Simulation summary

At the DFT (r2SCAN) level, HfTiNiRh in F4̄3m shows a calculated E_g (with SOC) of 0.00 eV.

According to DFT (r2SCAN), YCm₃(PO₄)₄ in Cm has a calculated E_g (with SOC) of 3.68 eV.

At the hybrid DFT (HSE06) level, Y₇C₃OI₆ in Pmma shows a calculated E_g (with SOC) of 0.00 eV.

According to DFT (r2SCAN), Sc2Ir2Ga3 in C2/m has a calculated E_g (with SOC) of 0.00 eV.

At the r2SCAN+rVV10 level, KCuTiTeSe₂ in Cmcm shows a calculated E_g (with SOC) of 0.00 eV.

At the DFT (r2SCAN) level, Hf₃NiPt₂Zn₃ in P6̄2m shows a calculated E_g (with SOC) of 0.00 eV.

At the r2SCAN+rVV10 level, CsCmSe₂ in R3̄m shows a calculated E_g (with SOC) of 1.96 eV.

According to DFT (r2SCAN), Na₃Li₂UO₆ in C2/m has a calculated E_g (with SOC) of 0.00 eV.

At the DFT (r2SCAN) level, BaCa2Au in Cmcm shows a calculated E_g (with SOC) of 0.00 eV.

According to hybrid DFT (HSE06), LaSn3Se6 in P21/m has a calculated E_g (with SOC) of 0.00 eV.

According to DFT (r2SCAN), Dy₃Co₆Sn₅ in Immm (remark: 4f levels left out) has a calculated E_g (with SOC) of 0.00 eV.

At the hybrid DFT (HSE06) level, WNiP₂ in P6₃/mmc shows a calculated E_g (with SOC) of 0.00 eV.